Ba2SrMnReO8 (space group R3m) by PET-OMat-S (machine-learned potential) -> volume 17 A^3/atom
SrAl3Si (space group I4mm) by LAK -> E_form -0.2 eV per atom
TlCu3O2 (space group P-3m1, No. 164) by PBEsol (remark: doubtful: it relaxed to a cell whose proportions differ from the given one's by over 8%) -> CBM effective mass 0.40 m₀
Zn5S3Te2 (space group C2), +1.5% uniaxial strain along [010] by LDA -> E(ε) − E(0) 0.866 meV/atom, uniaxial stress σ (positive in tension) 0.863 GPa
MgGeN2 (magnesium germanium nitride) (space group P6_3/mmc, No. 194) by PBEsol (remark: doubtful: the cell is unstable against strain in DFT) -> C11 123.2 GPa, C12 43.66 GPa, C13 46.23 GPa, C33 321.3 GPa, C44 -36.47 GPa
ordered Ga0.5Al0.5Sb (space group R3m, No. 160), at 2 GPa by r2SCAN -> volumetric strain -3.322 %
Sr2YAgS4 (space group P2/m, No. 10) by DD-RSH-CAM -> theoretical minimum direct energy gap 3.105 eV
VRuCu2 (space group P4/mmm, No. 123) by HSE06 -> incompressibility 207 GPa
Ba2CuAgN (space group P4/mmm, No. 123) by PBEsol -> E_form -0.3 eV per atom
Ti2TaCN2 (space group Imm2, No. 44) by PBEsol -> lowest optical-branch frequency at the BZ center (negative for an imaginary mode) 168.1 1/cm, λ_ep 0.590, electronic mean free path at T = 300 K 5.085 nm
HfTa3Nb2C6 (space group P3m1) by PBEsol -> lowest optical-branch frequency at the BZ center (negative for an imaginary mode) 84.80 1/cm, phonon-limited in-plane resistivity ρ_ab at 300 K 21.69 μΩ cm, ρ_ph(300 K) along c 25.48 μΩ cm, λ_ep 0.690, electronic mean free path at T = 300 K 4.574 nm
ordered Mg0.5Zn0.5S0.75Te0.25 (space group Amm2, No. 38) by r2SCAN+rVV10 -> volume 23 A^3/atom
AlSb (aluminum antimonide) (space group F-43m, No. 216), -1.5% biaxial strain in the (110) plane by PBEsol -> E(ε) − E(0) 4.573 meV/atom, mean in-plane stress σ_∥ (positive = tensile) -1.647 GPa
K2CuIrH6 (space group P-3m1, No. 164) by r2SCAN -> E_form -0.4 eV per atom
CGe2Si5 (space group R3m, No. 160) by r2SCAN -> crystallographic density D_x 3.385 g/cm3, average nearest-neighbor distance ⟨d_NN⟩ 2.204 angstrom, a-axis lattice constant 3.715 angstrom, c lattice constant 36.65 angstrom, average distance from the C site to its 4 nearest neighbors 2.140 angstrom
Cu4ZnAl (space group C2/m, No. 12), -0.75% biaxial strain in the (100) plane by HSE06 -> theoretical band gap 0.0 eV